First-principles data

Bi4SeS2 (space group R-3m, #166) by r²SCAN+rVV10 -> DOS(EF) 0.11 per eV per atom
InPd2 (space group Pnma, #62) by DFT-r2SCAN -> DOS(EF) 0.40 per eV per atom
NiCe2O2Se2 (space group P-4m2, #115) by DFT-r2SCAN -> DOS(EF) 0.76 per eV per atom
IrMnP (space group Pnma, #62) by DFT-r2SCAN -> DOS(EF) 0.41 per eV per atom
Mg2MoCo5B2 (space group P4/mbm) by DFT-r2SCAN -> DOS(EF) 0.35 per eV per atom
MnNi5S (space group P4/mmm) by DFT-r2SCAN -> DOS(EF) 0.40 per eV per atom
HfY2N3 (space group P-3m1, #164) by DFT-r2SCAN -> DOS(EF) 0.18 per eV per atom
MgSb2 (space group Immm, #71) by r²SCAN+rVV10 -> DOS(EF) 0.37 per eV per atom
Y2RhGa6 (space group P-3m1) by DFT-r2SCAN -> DOS(EF) 0.62 per eV per atom
AgZr2Sc (space group Cm, #8) by DFT-r2SCAN -> DOS(EF) 0.80 per eV per atom
Hf3CSb (space group Cmcm, #63) by DFT-r2SCAN -> DOS(EF) 0.40 per eV per atom
In3AgSr (space group Cmcm, #63) by DFT-r2SCAN -> DOS(EF) 0.36 per eV per atom